First-principles data

crystal	space group	functional	remark	result
P4SO7	#2	rev-vdW-DF2	doubtful	hole mass (harmonic mean over directions) 1.959 m_e
Mn3Cu	#59	MACE-MPA-0 (machine-learned potential)	-	formation energy 0.12 eV/atom